formula & symmetry & system & functional & work function [eV] & measured \\
\hline
Ni2Si & Pnma & (100) surface, 9.8 Å film & revPBE & 4.3 & Ni2Si (Pnma): work function = 4.9 eV \\
Pd (palladium) & Fm-3m, cubic & (111) facet, d_slab = 13.7 Å & revPBE & 4.9 & work function = 5.16 eV (single crystal, (111) face) \\
(10-11) hcp zinc surface & - & d_slab = 8.3 Å & MS2 & 4.3 & Zn (P63/mmc): work function = 4.27 eV (photoelectric threshold) \\
(100) MgIn3 surface & I4/mmm, tetragonal & d_slab = 4.6 Å & DFT (PBE) & 3.9 & - \\
(110) CuAu-type MgIn surface & - & d_slab = 9.3 Å & DFT (PBEsol) & 4.0 & - \\
InGaN2 & R-3m & (010) surface, 7.9 Å film & DFT (PBEsol) & 4.4 & - \\
(100) TiCoSi surface & Pnma, orthorhombic & d_slab = 9.2 Å & DFT (PBE) & 4.8 & - \\
Sr2CuO3 (distrontium cuprate) & Immm, orthorhombic & (010) facet, d_slab = 4.0 Å & DFT (PBE) & 3.5 & - \\
(010) FeNiB2 surface & Amm2, orthorhombic & d_slab = 8.7 Å & WC & 4.6 & - \\
(101) RbAu4In2 surface & I4/mcm, tetragonal & d_slab = 15.1 Å & DFT (PBEsol) & 3.5 & - \\
(101) CuBi2 surface & I4/mcm, tetragonal & d_slab = 4.4 Å & DFT (PBE) & 3.8 & - \\
(11-20) Li2F surface & P-3m1, trigonal & d_slab = 7.2 Å & RPBE & 2.7 & - \\
(001) TiVSi4 surface & P2/c, monoclinic & d_slab = 8.7 Å & DFT (PBE) & 4.8 & - \\
CrB-type CaSi & Cmcm & (001) surface, 5.8 Å film & PBE+rVV10L & 3.6 & - \\
In (indium) & Im-3m, cubic & (111) facet, d_slab = 4.3 Å & DFT (PBEsol) & 4.1 & In (phase not stated): work function = 4.12 eV (polycrystal or average over low-index faces) \\
(001) Hf2NbN3 surface & Immm, orthorhombic & d_slab = 19.0 Å & revPBE & 2.8 & - \\